DFT results

1. Al2 N3 Zr1 in R3m, rhombohedral: DFT (r2SCAN) volumetric mass density 4.65 g/cc, formation energy with respect to competing phases 112 meV atom⁻¹, cohesive energy 6.17 eV/atom
2. Cs1 In6 Rb2 in I4/mmm, tetragonal: DFT (r2SCAN) atomic volume 42 A^3/atom
3. C1 Mn2 V2 in P4/nmm, tetragonal: DFT (r2SCAN) formation enthalpy -0.3 eV/atom
4. Al1 Hf2 Ir1 Li2 Pt1 Sn1 in R3m, rhombohedral: hybrid DFT (HSE06) calculated bandgap 2.0 eV